First-principles data

Calculations on the (110) surface of ScMnRh2 in Fm-3m, no. 225 (4.4-Å-thick slab) with HSE yield a net spin moment of 1.29 μB/atom.
With r2SCAN+SOC, we obtain for the (110) surface of Mg2Rh3In in P4/mmm, no. 123 (8.9-Å-thick slab) a surface energy of 1.63 J/m².
Calculations on SnGe7 in Pm, no. 6 with HISS yield a density of states within about 0.4 eV of the Fermi energy of 0.019 states/eV per atom.
With r²SCAN, we obtain for the neutral Se vacancy (site 2 of 2) in PbCd2Se3 in C2/c, no. 15 (36 atoms per supercell) a mean radial displacement of the defect's first coordination shell (positive outward) of 0.041 Å and a maximum atomic displacement in the host lattice of 0.324 Å.
With GGA-PBEsol, we obtain for the (11-20) surface of Sr2CdO3 in P-3m1, no. 164 (10.6-Å-thick slab) an electron affinity χ of 2.18 eV.
Calculations on Ag12CuAu in Cmmm, no. 65 with EAM (force field) yield a bulk modulus B of 108 GPa.
With GGA-PBEsol, we obtain for the (10-10) surface of Pd3Au3Ag in P6_3/m, no. 176 (12.9-Å-thick slab) a surface energy of 1.48 J/m².
Calculations on the (100) surface of Sc2Cr2CSi2 in C2/m, no. 12 (4.2-Å-thick slab) with GGA-PBEsol yield a surface energy of 2.81 J/m².